Simulation summary

| Formula | Space group | System | Method | Remark | Enthalpy of formation [eV/atom] |
|---|---|---|---|---|---|
| Fe5Pt4Co | P4/mmm, tetragonal | - | LDA | doubtful: it includes the strain energy of another functional's geometry | 0.0 |
| ReFe6Ge6 | P6/mmm, hexagonal | - | r2SCAN | - | 0.1 |
| YMnCoGe2 | I-4m2, tetragonal | - | GAM | doubtful | -0.3 |
| Cd4LaZn | Pmma, orthorhombic | - | PET-OMAD-S (machine-learned potential) | - | -0.2 |
| CoPd2NiGe8 | C2, monoclinic | - | MS-B86bl | doubtful: it includes the strain energy of another functional's geometry | -0.2 |
| Ru2Ge | P-62m, hexagonal | - | MACE-MPA-0 (machine-learned potential) | - | 0.1 |
| Ga2Te2ClBr | P-1, triclinic | 50% unlike-species pairs, P-1 ordering | GAM | doubtful: it includes the strain energy of another functional's geometry | -0.7 |
| Ti4Se7Te | P3m1 | - | optB88-vdW | doubtful: it includes the strain energy of another functional's geometry | -1.1 |
| V2GaGe | P63/mmc | - | HSE06 | - | 0.1 |
| Hf4CuAl | P4/mmm, tetragonal | - | optB88-vdW | doubtful: it includes the strain energy of another functional's geometry | -0.2 |
| BaAg2GeSi | I4mm, tetragonal | - | r2SCAN | - | -0.3 |
| TaCoNiTi | F-43m, cubic | - | BLYP | - | -0.3 |